{"formula": "aqueous-phase ligand exchange between [MoO₂(OH)₂(H₂O)] and C₂H₆O₂ yielding [MoO₂(C₂H₅O₂)(OH)(H₂O)] + H₂O", "case": "ligand, in any protonation state: ethylene glycol", "xc": "PBE0-D3(BJ)/SMD//B3LYP-D4 with no outer waters", "remark": "not checked against measurements, and ωB97M-V/SMD's mean absolute error on binding constants is 8.1 log units", "log10 of the equilibrium constant at 25 °C": 1.1}